[r2SCANh] ZrSSe (Cm), ultrathin sheet, thickness 1 layer (remark: doubtful): ionization potential = 6.68 eV
[PBE] aluminum gallium fluoride AlGaF6 (R-3): shear modulus (Hill average) = 49.55 GPa, Young's modulus (Hill average) = 102.4 GPa, highest zone-centre vibration of the computed cell = 653.7 cm⁻¹, energy of mixing from GaF3 and AlF3 in the R-3c structure = 6.000 meV/atom, Poisson's ratio (Hill average) = 0.033, longitudinal speed of sound in a polycrystal = 5.333 km/s
[PBE] Bi3SbSe2Te4, neutral tellurium-site vacancy (V_Te) (next to 1 Bi and 2 Sb) in a sheet, supercell of 20 atoms (remark: doubtful): electron affinity = 4.75 eV
[PBEsol] HfZrO4 (Pmmn): volume = 11.0 Å³ per atom